DFT results

strontium nickel germanide SrNiGe2 (R-3m), (11-20) facet, film thickness 6.0 Å by BEEF-vdW (remark: doubtful) → average DOS within approximately ±0.2 eV of the Fermi level 0.573 states/eV per atom
intermetallic Ti2TaMn3 (P4/mmm) by N12 → average DOS within approximately ±0.2 eV of the Fermi level 0.988 states/eV per atom
(101) intermetallic SrNi4Sn2 surface (I4/mcm), film thickness 5.5 Å by DFT (r2SCAN) → average DOS within approximately ±0.2 eV of the Fermi level 0.781 states/eV per atom
YbPdZn, (001) film, about 8 Å thick, with Y for the outermost Yb by DFT (r2SCAN) → average DOS within approximately ±0.2 eV of the Fermi level 0.455 states/eV per atom